compound; space group; method; bulk modulus B_0 [GPa]
CaMg3; P63/mmc; DFT-PBEsol; 31